Task: estimate the evGW@r²SCAN result for K2HfCl2I4 (C2/m) (-2.4% uniaxial strain along [001]).
Answer: theoretical smallest direct gap 4.951 eV

Q: What does HSE give for Cu2ZnSiSe2Te2 (Fmm2) (+1% uniaxial strain along [001])?
A: The theoretical smallest direct gap is 1.071 eV, the energy relative to the unstrained cell is 0.377 meV/atom and the uniaxial stress, positive in tension is 0.533 GPa.

Task: estimate the GGA-PBEsol result for RhAsSe (P213) (-0.75% biaxial strain in the (111) plane).
Answer: theoretical smallest direct gap 1.294 eV

Task: estimate the LC-ωPBE result for CaPdF6 (Fm-3m, No. 225) (+3% equibiaxial strain in (111), other strain components zero).
Answer: theoretical smallest direct gap 10.06 eV